First-principles data

r²SCAN predicts that Sc4GaBiN (Cmcm) has a Bi 6s electron count per atom (filled states) of 1.6, a mean energy of the filled bismuth 6s states measured from the Fermi level of -11.94 eV, a Bi 6p electron count per atom (filled states) of 3.9, a mean energy of the filled bismuth 6p states measured from the Fermi level of -3.42 eV, a N 2p electron count per atom (filled states) of 4.2 and a mean energy of the filled nitrogen 2p states measured from the Fermi level of -4.65 eV.

r²SCAN predicts that NiAs-type MoN (P63/mmc) has a Mo 4d electron count per atom (filled states) of 4.5, a mean energy of the filled molybdenum 4d states measured from the Fermi level of -4.00 eV, a N 2p electron count per atom (filled states) of 4.0 and a mean energy of the filled nitrogen 2p states measured from the Fermi level of -5.97 eV.